Simulation summary

According to PBEsol, the Sr2Mn3As2O2 (1 0 0) surface (space group I4/mmm) (7.8 Å thin film) has a magnetic moment of 0.96 Bohr magnetons per atom.